Calculated properties

| Formula | Case | Functional | Remark | Quadrupole coupling C_Q of ¹⁷O [MHz] | Field-gradient asymmetry η |
|---|---|---|---|---|---|
| a-InGaZnO (In:Ga:Zn = 2:3:1) | O atom (bonded to 3 Ga; 3.15 Å from the defect) at an O vacancy (charge 0; the missing O was bonded to 2 In and 2 Ga; nearest metals Ga at 1.6 Å, In at 2.0 Å, In at 2.2 Å, Ga at 2.2 Å and Zn at 3.5 Å) | DFT (r2SCAN) | such values missed their lab check; a learned potential made the glass | 5.29 | 0.53 |